Mo(C6H6)(CO)2 on the (110) surface of molybdenum precovered with 11.4 oxygen atoms per nm², lateral cell area: 1.75 nm²
functional: rev-vdW-DF2
remark: the layer rearranges into a higher form than its reference, and a lower one may exist; the layer has a lower arrangement that the search missed
minimum Mo-Mo bond length between adsorbate and surface: 2.60 Å
d_min(C–Mo), adsorbate C to surface Mo: 2.03 Å
d_min(O–Mo), adsorbate O to surface Mo: 2.16 Å
max. Mo-C bond length (adsorbate): 2.42 Å
d_max(C-C) within the adsorbate: 1.42 Å
max. C-O bond length (adsorbate): 1.34 Å